Task: estimate the r²SCAN + transition-state theory with r²SCAN vibrations result for CoSi (cobalt monosilicide) in P2_13 (0.2 at% Co above stoichiometry) (remark: this method missed its lab check on diffusion in compounds; the vibrations' electronic state is unsure; a lower path may exist).
Answer: log10 of the net-transport (not tracer) diffusivity of Si in cm²/s at 100 °C -27.7, log10 of the net-transport (not tracer) diffusivity of Si in cm²/s at 300 °C -18.9, log10 of the net-transport (not tracer) diffusivity of Si in cm²/s at 400 °C -16.4 and prefactor of the net-transport (not tracer) diffusivity of Si 0.007 cm²/s